Simulation summary

amorphous SiO2 with a surface OH density of 4.1 nm⁻², etch step (*O)3SiF + FNO(g) → (*O)2SiF2 + *ONO (FNO breaking the Si-O back bond), Si site with initial bond lengths Si-F 1.58 Å and Si-O 1.60, 1.61, 1.63 Å, breaking the 1.60 Å bond, 1.45 nm² cell | rev-vdW-DF2//r2SCAN+rVV10 (remark: r2SCAN+rVV10 missed its lab check on barriers; a lower path may exist; one patch of a glass that a learned potential made; one site of one small amorphous model; the reference surface relaxed to a lower form; the surface is metastable, as it has a lower form) | activation barrier (from the adsorbed state): 0.53 eV | transition-state energy (relative to the separated reactants): 0.09 eV | reverse barrier: 0.07 eV | overall barrier (largest rise from any state to a later one): 0.53 eV
gas-phase EI fragmentation RuO2I + e⁻ → [RuO2]⁺ + I + 2e⁻ | r2SCAN-D4//ωB97X-D3(BJ) (remark: not checked against measurements; includes a large, rough spin-orbit shift) | thermochemical threshold energy at 0 K: 12.39 eV
Ca/h-BN (one Ca atom, pristine unsupported monolayer), in its adsorbed configuration | r2SCAN+rVV10 | Bader charge of Ca: 0.14 e | Hirshfeld moment of Ca: 0.00 μB | net spin moment: 0 μB | shortest Ca-N distance: 3.52 Å | shortest Ca-B distance: 3.80 Å
Sc vacancy on Al/Sc-terminated C15 Al2Sc(110), unreconstructed, termination with the lowest surface energy | RPBE + transition-state theory with r2SCAN vibrations (remark: the same calculation in r2SCAN missed its lab check on pure metals' adatoms; this ideal face wouldn't be stable in equilibrium) | log10 of the defect's own diffusion coefficient in cm²/s at 300 °C (along [-110]): -10.5 | log10 of the surface mass-transport diffusivity δD in cm³/s at 100 °C (along [-110], stoichiometric crystal): -28.1 | log10 of the surface mass-transport diffusivity δD in cm³/s at 300 °C (along [-110], stoichiometric crystal): -21.6 | log10 of the surface mass-transport diffusivity δD in cm³/s at 400 °C (along [-110], stoichiometric crystal): -19.8
initially bare Cu(111), after adsorbing 18.2 Cl per nm², removal of one surface atom as CuCl(g), 0.66 nm² cell | r2SCAN+rVV10 (remark: not checked against measurements; a rebuilt layer, which a real surface needn't reach; an upper bound; r2SCAN+rVV10's magnetism here may be an artefact) | removal energy (at the easiest site found, with any ligands taken from the surface): 2.69 eV
an extra Cu atom in amorphous Nb2O5, charge +2, Fermi level at mid-gap, mean over cells' lowest sites | r2SCAN+rVV10 on r2SCAN geometries (remark: not checked against measurements; a learned potential made the glass; the glass settled further in some cells) | solution energy (against bulk Cu): -0.76 eV | solution energy (against a free Cu atom): -4.90 eV
tetragonal (P42/nmc) HfO2 with Er on 6.25% of the cation sites and compensating vacancies on 1.56% of the O sites, stress-free, one quasi-random Hf30Er2O63 cell | HSE06 (remark: the same calculation in r2SCAN+rVV10 missed its lab check; the tetragonal cell is distorted, and is tetragonal only on average; linear only in small fields; functionals disagree widely) | mean static permittivity (at fixed strain): 36.7 | lowest principal static permittivity (at fixed strain): 20.5 | middle principal static permittivity (at fixed strain): 38.3 | highest principal static permittivity (at fixed strain): 51.2
SiBr3* on Si-terminated t-MoSi2(112) | rev-vdW-DF2 | shortest bond from adsorbate Si to surface Si: 2.34 Å | longest Br-Si bond length within the adsorbate: 2.25 Å